{"compound": "the reaction IrCl* → Ir* + Cl* on Ir(111) precovered with 16.5 Si per nm²", "system": "1.03 nm² cell", "method": "rev-vdW-DF2", "remark": "this method missed its lab check on clean surfaces' barriers; the layer has a lower arrangement that the search missed; the saddle has no imaginary mode on a rigid slab; the surface itself rearranges; counts from the reactant's rearranged layer; the top may be too high, as its layer is in a higher form than the reactant's; the layer is metastable", "ΔE_a,app (covered − clean), with gas-phase reference states [eV]": -2.42}
{"compound": "the reaction OH* → H* + O* on Ru(10-15) precovered with 8.9 O per nm²", "system": "1.35 nm² cell", "method": "rev-vdW-DF2", "remark": "this method missed its lab check on clean surfaces' barriers; the barrier may be too high, as the path starts above the reactants' lowest state; the layer rearranges into a higher form than its reference, and a lower one may exist; the search may have missed a lower arrangement of the layer", "ΔE_a,app (covered − clean), with gas-phase reference states [eV]": 1.15}